Simulation summary

Formula  Space group  Functional  Energy of mixing ΔE_mix (reference states: TiS2 and NbS2, both in space group P-3m1) [meV atom⁻¹]
TiNbS4  P2/m  RPA@r2SCAN  3.703